Computed values

According to MACE-MPA-0 (machine-learned potential), NiInCu2 [I-4m2] (remark: without LO-TO splitting) has a highest phonon wavenumber at q = 0 (without LO–TO splitting) of 210 cm⁻¹.
According to PET-MAD-S 1.6 (machine-learned potential), SrMgZn5 [I-4m2] has a bulk modulus B_0 of 54 GPa.
At the r2SCAN level, MgIr3 [Imm2, no. 44] (-2.25% biaxial strain in the (001) plane, other dimensions held) shows an electronic density of states near the Fermi level (within about 0.2 eV) of 0.411 states/eV per atom, an average electron speed at the Fermi level of 6.237 10⁵ m/s, an energy relative to the unstrained structure of 31.05 meV/atom and an average in-plane stress (tensile positive) of -16.41 GPa.
At the PBEsol level, Rh5Al [P4/mmm] shows a ρ_ph(300 K) in the ab plane of 10.51 μΩ-cm, a ρ_ph(300 K) along c of 19.09 μΩ-cm, a dimensionless electron–phonon coupling λ_el-ph of 0.392 and a mean free path of electrons at 300 K of 5.438 nm.
According to PBEsol, Al2SSe2 [Cm, no. 8] has an isotropic aggregate V_S of 2.407 km/s and a θ_D^el of 277.9 K.
According to PBEsol, Ba2Sr2Ti2Te3Se5 [P1, no. 1] has an average volume per atom of 31.7 Å3/atom.
At the PBEsol level, MgTiRhTl [F-43m, no. 216] shows an average volume per atom of 16.7 Å3/atom.
According to HSE06, Zn2Pb2AsP2Sb [C2, no. 5] has an E_form of -0.03 eV atom⁻¹.
At the GFN1-xTB (tight binding) level, Ga3AlSbAs3 [P3m1] shows an average volume per atom of 24.6 Å3/atom.
At the PBEsol level, MoV2TaC4 [R3m, no. 160] (remark: without LO-TO splitting) shows a highest phonon wavenumber at q = 0 (without LO–TO splitting) of 710 cm⁻¹.
At the HSE06 level, MgPb3Sn2Te6 [C2/m] shows a computed E_gap of 0.91 eV.
At the PET-MAD-S 1.6 (machine-learned potential) level, NaSrInF6 [P312, no. 149] (on the lattice of NaSrGaF6) shows a lowest zone-center optical phonon frequency (negative if imaginary) of -32.01 cm⁻¹.